HSE gives a Si-on-N antisite in β-silicon nitride (P6$_3$/m) (charge 0, spin 1/2, on the N site with 3 Si at a mean 1.73 Å, about C3h symmetry, nucleus: Si with 3 Si at 2.12 Å, part of the defect and with the most spin) (remark: this charge is never the stable one; the isotropic part lacks core polarization) a principal ²⁹Si hyperfine value (smallest in size) of 0.95 MHz, a principal ²⁹Si hyperfine value (middle in size) of 0.95 MHz and a principal ²⁹Si hyperfine value (largest in size) of -240 MHz.